Calculated properties

Formula, Symmetry, System, Method, Remark, Isotropic ¹³C hyperfine coupling constant [MHz], ¹³C anisotropic hyperfine parameter b (A∥ = a + 2b) [MHz], Voronoi spin population of the atom [electrons]
3C-SiC, F-43m, "interstitial H, 3C polytype, charge 0, spin 1/2, about Cs symmetry, nucleus: C with 4 Si at 1.87 to 1.89 Å, 4.42 Å from the atom with the most spin, mean of 3 alike", PBEsol on HSE06 geometries, this charge is never the stable one; the cell is far too small for this state, 28.9, 0.24, 0.007
diamond (carbon), -, "substitutional Al impurity (Al_C), charge +1, spin 1, about C3v symmetry, nucleus: C with 4 C at 1.53 to 1.54 Å, 3.73 Å from the atom with the most spin, mean of 6 alike", PBEsol on HSE06 geometries, probably depends on the cell's size, 0.76, 0.84, 0.011